Computed values

r²SCAN predicts that Ag on Zn's site next to interstitial H in zinc-blende ZnS (F-43m) (charge 0, C3v symmetry, local vibrational mode: the 3rd highest of 4, mostly of atoms other than the defect's H, 2-fold degenerate, in a phonon gap) (remark: its lab check passed, but had no case like this) has a harmonic wavenumber of 260 cm^-1, a harmonic vibrational frequency (64-site supercell, single k-point) of 262 cm^-1 and a harmonic frequency with the defect's H replaced by D of 252 cm^-1.
LDA on r2SCAN+rVV10 geometries predicts that a substrate-free ZrO2 film 6 cation layers thick, cut parallel to the (-111) plane of the monoclinic P21/c crystal (2×1 cell, bare, doped with 1 Si for Zr per 89 Å² cell, dopants in the middle layers) (remark: not checked against measurements) has a dissolution energy of SiO2 (α-cristobalite) with formation of monoclinic ZrO2 of 2.080 eV per Si and a magnitude of the dopant-induced change in the vacuum potential step across the slab of 0.17 eV.
HSE06-D3(BJ)//r2SCAN+rVV10 with a ωB97M-V cluster correction predicts that the etch step (*O)SiF3 + HF(g) + NH3(g) → *OH + NH3(g) + SiF4(g) (HF breaking the last Si-O back bond, with NH3 as the proton's relay; once the site has reacted with 2 HF) on amorphous SiO2 with 1.4 free OH per nm² (at the Si that starts bonded to F at 1.56, F at 1.57, F at 1.58 and O at 1.59 Å, whose 1.59 Å bond breaks, 1.45 nm² cell) (remark: not checked against measurements; one patch of a glass that a learned potential made; one site of one small amorphous model; the surface is metastable, as it has a lower form) has a ΔE_ads of the co-adsorbed reactant pair (negative if favorable) of -1.38 eV and an E_rxn (non-interacting products minus non-interacting reactants) of 0.09 eV.
PBEsol on r2SCAN geometries predicts that Ge diffusing by the vacancy mechanism in pentatitanium trisilicide (Ti5Si3) (P63/mcm, no. 193) (starting from Ge on Ti's site and a vacancy of Ti, whose lowest pair has Ge moved to Si's site, rich limits set by the pure elements or spontaneous vacancies, ignoring other compounds) (remark: the same calculation in r2SCAN missed its lab check; an upper bound; diffusion in real samples may be far faster) has a Q with thermal equilibrium vacancies (Ti-rich limit) of 5.12 eV and a Q with thermal equilibrium vacancies (Si-rich limit) of 3.78 eV.